[Ca(HSO4)(H2O)7]+ in aqueous media, square antiprismatic, singlet, ligand bound by 1 sulfuryl O, protonated at sulfuryl O; ligand, in any protonation state: sulfate / B3LYP-D4/C-PCM with 12 explicit outer waters / mean bond length from Ca to the ligand's sulfuryl O 2.523 Å / mean bond length from Ca to water 2.510 Å / number of hydrogen bonds donated to the outer waters 13 / number of hydrogen bonds accepted from the outer waters 6
bare Rh(111), ordered monolayer of the carboxylic acid C11H5F17O2 (R-COOH → RCOO* + ½ H2, R = 1H,1H,2H,2H-perfluorodecyl), 2.3 molecules per nm², 1 per cell / r2SCAN+rVV10 on rev-vdW-DF2 geometries (remark: this kind of calculation missed its lab check; such changes were mostly too negative) / change in work function on coating -0.60 eV
hafnon (HfSiO4), N_O-N_O pair, charge -1, spin 1/2, about C1 symmetry, nucleus: Si with 3 O at 1.62 to 1.63 Å and 1 N at 1.70 Å, 1.7 Å from the atom with the most spin / HSE06 (remark: this charge is never the stable one; the isotropic part lacks core polarization) / principal ²⁹Si hyperfine value (smallest in size) 29.3 MHz / principal ²⁹Si hyperfine value (middle in size) 31.0 MHz / principal ²⁹Si hyperfine value (largest in size) 33.3 MHz
a 4-atom Ni cluster on Ir(111), lowest form found, unreacted with the surface / r2SCAN+rVV10 (remark: this method missed its lab check) / binding energy per atom against isolated adatoms (positive if bound) 0.24 eV / energy to detach one atom as an isolated adatom 0.22 eV / energy per atom relative to the bulk metal 0.55 eV / binding energy per atom against free atoms (positive if bound) 4.30 eV / energy to split into adsorbed clusters of 2 and 2 atoms 0.66 eV
SiH3Cl adsorbed on Si-terminated IrSi(011) (axes b < a < c) precovered with 2.5 CH2CHCH2 per nm², 1.57 nm² cell / rev-vdW-DF2 / Si-H bond length within the adsorbate 1.49 Å / Si-Cl bond length within the adsorbate 2.07 Å
glassy GeS2, one Kr atom, at one cell's lowest site, centred 3.7 Å from the nearest atom of the undisturbed glass, closest contact Kr to S 3.71 Å / r2SCAN+rVV10 (remark: not checked against measurements; a learned potential made the glass) / solution energy (from the free gas, negative if bound) -0.33 eV / zero-point correction to the solution energy 0.00 eV
single Nb atom on free-standing ML 1H-WS2 with an in-plane S divacancy, both vacancies in the top face at adjacent sites, where it lands from below / r2SCAN+rVV10 / Bader charge of Nb 1.16 e / Hirshfeld moment of Nb 2.43 μB / net spin moment 3 μB / shortest Nb-S distance 2.39 Å / shortest Nb-W distance 2.97 Å
beta-Si3N4 (space group P63/m), Mg on Si's site next to Si on N's site, charge 0, spin 1/2, on the N site with 3 Si at a mean 1.73 Å, about Cs symmetry, nucleus: Si with 3 N at 1.75 to 1.76 Å, with the most spin / DD-PBE0 on HSE06 geometries (remark: the isotropic part lacks core polarization) / isotropic ²⁹Si hyperfine coupling a -636 MHz / axial ²⁹Si hyperfine coupling b (A∥ = a + 2b) -33.7 MHz
rearranged form of fluorinated monoclinic HfO2(-111), with F, then modified (O replaced by 2 F: 0.8 per nm²), recoil ejection of HfF3 from the surface, kick along the outward normal to the group HfF3 as a whole, which has 3 Hf-F bonds to the surface and whose Hf lies 1.07 Å below the highest atom, 1.31 nm² cell at 0 K, one trajectory after a recoil of 9.752 eV / r2SCAN molecular dynamics (remark: may be off, as the trajectory didn't conserve energy well) / greatest force pulling the HfF3 back 3.32 eV/Å / rise of the HfF3 at the greatest force 0.86 Å / angle of its flight from the normal (as the HfF3 comes clear) 7 degrees / kinetic energy of its lateral motion (as the HfF3 comes clear) 0.05 eV / kinetic energy of its rotation and vibration (as the HfF3 comes clear) 0.03 eV / kinetic energy of the slab (as the HfF3 comes clear) 0.38 eV
cubic-phase TaN (100) surface, bare before adsorption, with 20.8 × 10¹⁴ O atoms/cm² adsorbed, removal of one surface atom as Ta(g), 0.77 nm² cell / r2SCAN+rVV10 (remark: not checked against measurements; a rebuilt layer, which a real surface needn't reach; an upper bound; r2SCAN+rVV10's magnetism here may be an artefact; the slab may be too thin; the starting surface has a lower form) / removal energy (at the easiest site found, with any ligands taken from the surface) 10.94 eV
single adsorbed nickel atom on (111)-oriented platinum strained 3% in biaxial tension / transition-state theory on RPBE with PBEsol's prefactor (remark: not checked against measurements) / rate per path of hopping in the easiest direction (25 °C) 2.7e+08 s⁻¹ / rate per path of hopping in the easiest direction (100 °C) 1.9e+09 s⁻¹ / rate per path of hopping in the easiest direction (250 °C) 1.7e+10 s⁻¹ / rate per path of hopping in the easiest direction (400 °C) 5.7e+10 s⁻¹
the reaction Cu(hfac)2(g) + H2(g) → Cu(s) + 2 Hhfac(g), Hhfac: hexafluoroacetylacetone (enol), hfac: hexafluoroacetylacetonate / r2SCAN+rVV10//rev-vdW-DF2 (remark: this method missed its lab check, putting depositions too far uphill) / electronic reaction energy -0.79 eV / reaction free energy with each gas at 1 bar (200 °C) -0.92 eV / reaction free energy with each gas at 1 bar (300 °C) -0.98 eV / reaction free energy with each gas at 1 bar (400 °C) -1.03 eV
amorphous In-Ga-O with In:Ga = 1:2, O atom (bonded to 1 In and 2 Ga at 1.83 to 2.16 Å), defect-free, quenched sample 5 / LAK on r2SCAN geometries (remark: such values missed their lab check; a learned potential made the glass) / quadrupole coupling C_Q of ¹⁷O 4.42 MHz
the aqueous cleavage of the Ga-O bond of Ga(OH)2(H2O)-OGa(OH)2(H2O) (a cluster model of Ga2O3) by acetic acid, 3 further explicit waters, etchant at 1 mol/L, a path on which the metal first binds the new group / ωB97M-V/SMD//B3LYP-D4 (remark: this method missed its lab check; includes the metal's uptake of water; the metal may hold too few waters; forms with a further bridge, which can be much lower, were left out) / Gibbs energy of the intermediate relative to the separated reactants (with the bond whole and a new group other than water on the metal, 25 °C) -31.6 kJ/mol / Gibbs energy of the product complex relative to the separated reactants (25 °C) -7.7 kJ/mol
monoclinic ZrO2, v_O-Ga_Zr pair, charge +2, spin 1/2, on the O site with 3 Zr at a mean 2.09 Å, about C1 symmetry, nucleus: Zr with 6 O at 2.02 to 2.20 Å, 2.18 Å from the atom with the most spin / DD-PBE0 on HSE06 geometries (remark: the isotropic part lacks core polarization) / axial ⁹¹Zr hyperfine coupling b (A∥ = a + 2b) 0.54 MHz
initial complex formed between Ga(C2H5)2F and HF in the gas phase before protolytic cleavage to Ga(C2H5)F2 and C2H6, singlet / ωB97M-V//ωB97X-D3(BJ) (remark: not checked against measurements) / enthalpy at 298 K relative to the separated reactants -51.6 kJ/mol
fluorinated (111)-oriented bixbyite In2O3 surface with 3.4 μ-F per nm², surface In atom (bonded to 5 O, and to Cl of the adsorbate; 1.6 Å below the adsorbate-free surface's top heavy atom) beside reacted HCl (split into Cl (on In) and H (on O)), coverage 0.56 per nm² / PBEsol ΔSCF on r2SCAN+rVV10 geometries (remark: its lab check passed, but had no case like this; other products may be lower) / core-level In 3d5/2 binding-energy shift (relative to the substrate's own line) 0.86 eV
2H-AlN, v_N-Mg_Al pair, charge -1, spin 1/2, about Cs symmetry, nucleus: Al with 3 N at 1.90 to 1.94 Å, 3.12 Å from the atom with the most spin, mean of 2 alike / r2SCAN on HSE06 geometries (remark: the isotropic part lacks core polarization) / isotropic ²⁷Al hyperfine coupling a 84.6 MHz / axial ²⁷Al hyperfine coupling b (A∥ = a + 2b) 12.2 MHz
dissociation of adsorbed WOCl4 into adsorbed WOCl3 and Cl on O-covered, Si-terminated tetragonal WSi2(112) (12.1 O nm⁻²), 1.24 nm² cell / harmonic transition-state theory on r2SCAN+rVV10//rev-vdW-DF2 (remark: the same calculation in rev-vdW-DF2 missed its lab check on clean surfaces' barriers; the surface itself rearranges; it may split as it lands; the barrier may be far too high, as the path may not begin at the reactant's lowest pose; the layer rearranges into a higher form than its reference, and a lower one may exist; may include a further rebuilding of the surface; a lower path, on which other bonds change too, may exist) / log10 of the forward rate constant in s⁻¹ (200 °C) -2.4 / log10 of the forward rate constant in s⁻¹ (300 °C) 0.1 / log10 of the forward rate constant in s⁻¹ (400 °C) 1.8
amorphous SiO2 with 4.1 OH per nm², gain peak (mostly the O-H stretch of OH bonded to Si) in the infrared difference spectrum (after less before, reacting groups only, field normal to the surface, 20 cm-1 line width) of the step O-H* + O-MoOCl3* → (O)2MoOCl2* + HCl (earlier: MoOCl4 binds at O-H and loses Cl as HCl), 1.5 nm² cell / r2SCAN+rVV10 (remark: not checked against measurements; one small patch, and a learned potential made the glass; the product may have lower forms) / infrared intensity gained (per cell, as that of one line of the same height) 44 km/mol
an extra Ir atom in hydrogenated amorphous silicon, with 10% H, charge 0, mean over cells / DD-PBE0 on r2SCAN geometries (remark: not checked against measurements; a learned potential made the glass; a lower path may be missing; a saddle is unconfirmed) / barrier to migrate 10 Å from its lowest site 2.22 eV
sandwich of non-crystalline SiO2 between TiN(001) slabs (oxygen content raised by 1.7 atoms per nm²), Ti atom (bonded to 5 N at 2.02 to 2.14 Å and 1 H at 2.08 Å; bonded to the added H; in the electrode's outer plane) at H on O's site (2.0 Å into the amorphous SiO2 from the electrode's outer plane) in a stack / LAK ΔSCF on r2SCAN geometries (remark: atoms' shifts narrowly missed their lab check; one small model of the interface) / core-level Ti 2p binding-energy shift (relative to the same atom without the defect) 0.07 eV
amorphous In-Ga-O with In:Ga = 2:1, O atom (neighbours Ga at 1.86 Å (which has 4 O), In at 2.11 Å (5 O), In at 2.11 Å (6 O); 2.78 Å from the defect) at an O vacancy (charge +2; the missing O was bonded to 3 In and 1 Ga; nearest metals In at 2.4 Å, Ga at 2.5 Å, In at 2.5 Å, In at 2.6 Å and Ga at 3.3 Å) / r2SCAN (remark: such values missed their lab check; a learned potential made the glass; includes a lasting rearrangement of the glass) / quadrupole coupling C_Q of ¹⁷O 5.08 MHz / field-gradient asymmetry η 0.65
HfZrO4 (space group Pc), N on O's site next to Si on Hf's site, polar orthorhombic phase, Hf and Zr in alternate (001) planes, charge +2, spin 1/2, on the O site with 2 Hf and 2 Zr at a mean 2.19 Å, about C1 symmetry, nucleus: Zr with 6 O at 2.00 to 2.17 Å and 1 N at 2.39 Å, 2.39 Å from the atom with the most spin / DD-PBE0 on HSE06 geometries (remark: the isotropic part lacks core polarization) / axial ⁹¹Zr hyperfine coupling b (A∥ = a + 2b) 0.30 MHz
α-Al2O3 (space group No. 167), Pt_Al, charge +2, spin 1/2, about C1 symmetry, nucleus: O with 4 Al at 1.85 to 2.00 Å, 3.49 Å from the atom with the most spin / HSE06 / net p spin on the atom (in its PAW sphere) 0.027 electrons
C1 Si1 (space group No. 186), substitutional V on the Si site at the Si-core 90° Shockley partial in the basal plane, 4H polytype, Burgers vector 1/3⟨1-100⟩, line along ⟨11-20⟩, glide plane (0001), core structure: glide set, with the single-period reconstruction, one defect per 12.3 Å of line / HSE06 on r2SCAN geometries (remark: not checked against measurements) / most stable charge state (at the core, Fermi level at mid-gap) 0.00 e / most stable charge state (in the bulk, Fermi level at mid-gap) 0.00 e / transition level above the bulk valence band (+2/0, at the core) 0.99 eV / transition level above the bulk valence band (0/-1, at the core) 1.97 eV / transition level above the bulk valence band (+1/0, in the bulk) 1.05 eV / transition level above the bulk valence band (0/-1, in the bulk) 1.96 eV
H3O⁺-assisted hydrolysis of GeH(OH)2–SiH3 (a cluster mimicking SiGe) at the Ge–Si bond in water, 3 further explicit waters, etchant at 1 mol/L, dissociative path / ωB97M-V/SMD//B3LYP-D4 (remark: this method missed its lab check; the change with temperature is unreliable; probably too high, as the hydronium must stay beside the bond; ωB97M-V's barriers for Ge and SiGe are far above those from measured etch rates) / Gibbs energy barrier at 80 °C (largest rise from the reactants or any minimum reached first) 221.9 kJ/mol / log10 of the Eyring rate per bond in s⁻¹ (80 °C, 1 mol/L of etchant) -20.0 / Gibbs energy barrier at 160 °C (largest rise from the reactants or any minimum reached first) 237.4 kJ/mol / log10 of the Eyring rate per bond in s⁻¹ (160 °C, 1 mol/L of etchant) -15.7
Mo(CH3)3F3 + Al(CH3)3 → Mo(CH3)4F2 + Al(CH3)2F ligand-exchange transition state in the gas phase, singlet path, step 2 of 2 / ωB97X-D3(BJ) / Al-F distance (bond that the reaction forms) 1.71 Å / Al-F Mayer bond order (bond that the reaction forms) 0.83
adlayer of atomic O on Al/Cu-terminated η2-CuAl(001) (axes b < c < a), 1.23 nm² cell / rev-vdW-DF2 (remark: not checked against measurements; the surface itself rearranges) / mean formation energy per adsorbate (8.1 per nm², against O2(g)) -4.00 eV
interstitial Ta in amorphous W64B20N16, relaxed from the largest voids, mean over sites / r2SCAN (remark: a learned potential made the glass) / Bader charge of Ta (at rest) 1.30 e / Bader volume of Ta (at rest) 12.4 Å³ / magnetic moment of Ta (at rest) 0 μB / distance from Ta to its nearest atom (at rest) 2.10 Å
zincblende InP (space group No. 216), Ga_P, charge -1, spin 1/2, about C1 symmetry, nucleus: In with 1 Ga at 2.52 Å and 3 P at 2.58 to 2.59 Å, 2.52 Å from the atom with the most spin / HSE06 / net spin on the atom (in its Voronoi cell) 0.003 electrons / net s spin on the atom (in its PAW sphere) -0.005 electrons / net p spin on the atom (in its PAW sphere) -0.004 electrons / net d spin on the atom (in its PAW sphere) 0.006 electrons
amorphous In-Zn-O with In:Zn = 1:2, O atom (bonded to 2 In and 1 Zn; to 2 In and 2 Zn without the defect; 3.07 Å from the defect) at an O vacancy (charge 0; the missing O was bonded to 2 In and 2 Zn; nearest metals In at 1.5 Å, Zn at 1.9 Å, Zn at 2.4 Å, In at 2.5 Å and Zn at 2.9 Å) / HSE06 on r2SCAN geometries (remark: such values missed their lab check; a learned potential made the glass; includes a lasting rearrangement of the glass) / quadrupole coupling C_Q of ¹⁷O 3.96 MHz